{"formula": "Au3CuIn", "sg": "P2_1/c, No. 14", "xc": "PBEsol", "remark": "without LO-TO splitting", "highest phonon wavenumber at q = 0 (without LO–TO splitting) [cm⁻¹]": 188}
{"formula": "Mg2CdHgSe4", "sg": "P3m1, No. 156", "xc": "PBEsol", "remark": "without LO-TO splitting", "highest phonon wavenumber at q = 0 (without LO–TO splitting) [cm⁻¹]": 292}
{"formula": "Zr6InC", "sg": "R-3", "xc": "PBEsol", "remark": "without LO-TO splitting", "highest phonon wavenumber at q = 0 (without LO–TO splitting) [cm⁻¹]": 575}
{"formula": "Cd3Hg2S2Te3", "sg": "R3m", "xc": "Stillinger-Weber (force field)", "remark": "without LO-TO splitting", "highest phonon wavenumber at q = 0 (without LO–TO splitting) [cm⁻¹]": 342}